Calculated properties

At the r2SCAN+rVV10 level, TlAgTeBr6 (P312, trigonal) shows an energy offset between the first and second valence bands of 0.30 eV.
According to r²SCAN, Pd5SiSb (P4/mmm, tetragonal) has a number of electrons in occupied 5p states per Sb atom of 3.2 and an antimony 5p band centre (filled states only, Fermi level at zero) of -4.67 eV.
According to r²SCAN, Ni2InSi (P63/mmc, hexagonal) has a color coordinate L* of 78, a redness (a*) of 2, a CIE b* of 16 and a chroma C* of 16.
At the r²SCAN level, Li4HfTiO6 (C2, monoclinic) shows a ΔHf of -2.92 eV atom⁻¹.
At the r²SCAN level, Sr2Ir2AlSi (P4mm, tetragonal) shows a real relative permittivity (n² − k²) at 633 nm of 1.3 and an imaginary dielectric function ε2(633 nm) of 12.
According to r2SCAN+rVV10, Sc5Sb4Te (I4/m, tetragonal) has an optical absorption per unit volume of a small spherical particle in water between 400 and 700 nm of 12 μm²/μm³ and an optical absorption per unit volume of a small spherical particle in water between 700 and 1350 nm of 5.6 μm²/μm³.
According to r2SCAN+rVV10 shifted to the HSE06 gap, Cs2CaCdP2 (P-4m2, tetragonal) has a calculated excess of the optical onset over the energy gap of 0.13 eV, a direct absorption onset at α = 10 μm⁻¹ of 2.64 eV, a 589 nm absorption coefficient due to k-conserving transitions of 2.3 per μm and a photovoltaic efficiency limit of a 0.5 μm film from direct optical transitions of 22.2 %.
According to HSE06, TaTeSe (P21/m, monoclinic) has a calculated band gap of 0.00 eV.
According to r2SCAN+rVV10, double perovskite Cs2AgAsCl6 has a me* of 0.36 m_0.
According to r2SCAN+rVV10, Tl2Ag2UTe4 (C2/m, monoclinic) has a number of electrons in occupied 6s states per Tl atom of 1.9, a centroid of the occupied Tl 6s PDOS (E_VBM = 0) of -5.05 eV, a number of electrons in occupied 6p states per Tl atom of 1.1, a number of electrons in occupied 4d states per Ag atom of 9.9, a centroid of the occupied Ag 4d PDOS (E_VBM = 0) of -4.30 eV and a number of electrons in occupied 6d states per U atom of 2.5.
At the r2SCAN shifted to the HSE06 gap level, Na3Cr3SiS8 (R-3m, rhombohedral) shows a refractive index at 589 nm (E ⊥ c) of 2.96 and a refractive index nc at 589 nm of 2.49.
According to r2SCAN+rVV10, the 121Sb Mössbauer spectrum of Ba2GaSbO (P21/m) has a Sb Mössbauer isomer shift with respect to InSb of 0.87 mm/s, an antimony nuclear quadrupole coupling e²Qq of 7.50 mm/s, a Sb-site Vzz of -17.1 ×10²¹ V/m² and a Sb quadrupolar asymmetry parameter ηQ of 0.37.
According to r²SCAN, Mg4GaSn5 (P4/mmm, tetragonal) has a calculated E_gap with SO coupling of 0.00 eV.
According to r²SCAN, Ti2AlSn3 (Amm2, orthorhombic) has an optical absorption per unit volume of a small spherical particle in water between 400 and 700 nm of 9.1 μm²/μm³ and an optical absorption per unit volume of a small spherical particle in water between 700 and 1350 nm of 4.3 μm²/μm³.
According to r2SCAN+rVV10, Ba4WN4Cl2 (P21/m, monoclinic) has an electron effective mass me* along the b direction of 0.65 m_0, an effective electron mass along a* of 0.70 m_0 and an effective mass of electrons along the crystallographic c axis of 1.2 m_0.
According to r²SCAN, Sc6Ni2Si (Immm, orthorhombic) has an unscreened intraband plasma energy of 1.50 eV, a lowest of the three principal unscreened plasma energies of 1.40 eV, a lowest plasmon energy of 14.19 eV, a LSPR quality factor −ε′/ε″ (λ = 633 nm) of 0.04, a solar absorptance of an opaque sample of 44 % and a VLT (10 nm film) of 27 %.
According to r²SCAN, Y4GaAsSe2 (P2/m, monoclinic) has a mean atomic volume of 24.8 Å^3/atom.
At the r²SCAN level, ordered Ba0.5Ca0.5Al2 (P-3m1, trigonal) shows a bulk resistivity times mean free path along the axis where the product is largest of 24.4 ×10⁻¹⁶ Ω m².
According to r²SCAN, Co2VSn (Fm-3m) has a net spin moment of 0.75 μ_B/atom. Experimentally, it has a saturation moment per atom of 0.3 μB (L2_1).
According to r²SCAN, Co2Rh5Pt2 (C2/m, monoclinic) has an average volume of cobalt atoms by Bader partitioning of 10.1 Å³, an average volume of rhodium atoms by Bader partitioning of 14.0 Å³ and an average volume of platinum atoms by Bader partitioning of 16.4 Å³.
According to r²SCAN, UB4 (P4/mbm, tetragonal) has an average volume of uranium atoms by Bader partitioning of 18.3 Å³ and an average volume of boron atoms by Bader partitioning of 8.1 Å³.
At the r2SCAN+rVV10 level, LiTlTmCl5 (C2/c, monoclinic) shows an electron effective mass at 20° from the a axis of 0.82 m_0, an electron effective mass at 20° from c* of 1.6 m_0 and an electron effective mass me* along the b direction of 2.3 m_0.
At the r²SCAN level, MnFeZnGa (I-4m2) shows a site-projected magnetic moment of Mn of 3.32 Bohr magnetons, a site-projected magnetic moment of Fe of 2.40 Bohr magnetons, a site-projected magnetic moment of Zn of -0.09 Bohr magnetons and a site-projected magnetic moment of Ga of -0.14 Bohr magnetons.
At the r²SCAN level, Ca2Pd (P-62m) shows an average interband ε₂ between 800 and 2500 nm of 38.